DFT results

BaPd3Sn2 (space group P6/mmm) was studied in DFT-r2SCAN, where its DOS(EF) equals 0.64 per eV per atom.
Mg2PdGa8 (space group P4/mmm) was studied in DFT-r2SCAN, where its DOS(EF) equals 0.33 per eV per atom.
Mg₅Ga₆ (space group Cmmm, No. 65) was studied in DFT-r2SCAN, where its DOS(EF) equals 0.26 per eV per atom.
Within DFT-r2SCAN, Ca₂Rh₃P₃ (space group Pmmn, No. 59) is found to have a DOS(EF) of 0.30 per eV per atom.
Fe3GeC (space group Cmcm) was studied in DFT-r2SCAN, where its DOS(EF) equals 0.36 per eV per atom.
Within DFT-r2SCAN, Ni5Ir4Ga4 (space group I4/m) is found to have a DOS(EF) of 0.61 per eV per atom.
Within DFT-r2SCAN, Mg₆RhSn₂ (space group P6̄2m, No. 189) is found to have a DOS(EF) of 0.37 per eV per atom.
Sc₅Ge₄ (space group Pnma, No. 62) was studied in DFT-r2SCAN, where its DOS(EF) equals 0.45 per eV per atom.
MgAuZn₄ (space group Cmcm, No. 63) was studied in DFT-r2SCAN, where its DOS(EF) equals 0.30 per eV per atom.
Mo₁₂Al₃Si (space group Pmmm, No. 47) was studied in DFT-r2SCAN, where its DOS(EF) equals 0.50 per eV per atom.
Within DFT-r2SCAN, RuRhCuGe (space group F-43m) is found to have a DOS(EF) of 0.98 per eV per atom.
BiMnRuO6 (space group P42nm) was studied in r2SCAN+U, where its DOS(EF) equals 0.064 per eV per atom.
Ni4ZnSn (space group C2/m) was studied in DFT-r2SCAN, where its DOS(EF) equals 0.62 per eV per atom.
Within DFT-r2SCAN, Ba₂InSn₃ (space group Fmmm, No. 69) is found to have a DOS(EF) of 0.58 per eV per atom.
Cu₅Zn (space group Cmmm, No. 65) was studied in DFT-r2SCAN, where its DOS(EF) equals 0.28 per eV per atom.
SnAs (space group I4mm, No. 107) was studied in r2SCAN+rVV10, where its DOS(EF) equals 0.25 per eV per atom.
Within DFT-r2SCAN, Sr₃In₂Al₂ (space group Immm, No. 71) is found to have a DOS(EF) of 0.61 per eV per atom.
RuSb₂O₆ (space group P4₂/mnm, No. 136) was studied in DFT-r2SCAN, where its DOS(EF) equals 0.32 per eV per atom.
Ti₃NiSi₃ (space group C2/m, No. 12) was studied in DFT-r2SCAN, where its DOS(EF) equals 0.58 per eV per atom.
Within DFT-r2SCAN, Y2ScZrAs4 (space group P2/m) is found to have a DOS(EF) of 0.23 per eV per atom.
Within DFT-r2SCAN, Th₂Pt₄BeSi₃ (space group P4̄m2, No. 115) is found to have a DOS(EF) of 0.54 per eV per atom.
Within DFT-r2SCAN, ScCo₂Ga (space group P4/mmm, No. 123) is found to have a DOS(EF) of 0.051 per eV per atom.
La2RuIr3Ga4 (space group P-4m2) was studied in DFT-r2SCAN, where its DOS(EF) equals 0.53 per eV per atom.
SrNiPdSi₂ (space group I4̄m2, No. 119) was studied in DFT-r2SCAN, where its DOS(EF) equals 0.57 per eV per atom.
Within DFT-r2SCAN, PuMn₂Si₂ (space group I4/mmm, No. 139) is found to have a DOS(EF) of 0.39 per eV per atom.
Within DFT-r2SCAN, Ca₈InGa₂ (space group Immm, No. 71) is found to have a DOS(EF) of 0.30 per eV per atom.
PdPtAgSn (space group F4̄3m, No. 216) was studied in DFT-r2SCAN, where its DOS(EF) equals 0.37 per eV per atom.
Ca₂HfPt₄Si₃ (space group P4̄m2, No. 115) was studied in DFT-r2SCAN, where its DOS(EF) equals 0.60 per eV per atom.
Within DFT-r2SCAN, MoNi₃Pt₁₂ (space group P4/mmm, No. 123) is found to have a DOS(EF) of 1.04 per eV per atom.
RbTi2Br8 (space group P-1) was studied in r2SCAN+U+rVV10, where its DOS(EF) equals 0.87 per eV per atom.
Within r2SCAN+rVV10, Y₈Bi₃AsTe₄ (space group R3̄m, No. 166) is found to have a DOS(EF) of 0.43 per eV per atom.
Within DFT-r2SCAN, V₆FePd (space group Pm3̄, No. 200) is found to have a DOS(EF) of 0.69 per eV per atom.